A (111)-oriented surface of Zr₁₅TiO₃₂ (zirconium titanium oxide) (space group P1, #1) was studied in r2SCAN meta-GGA, where its surface energy equals 1.15 J/m2.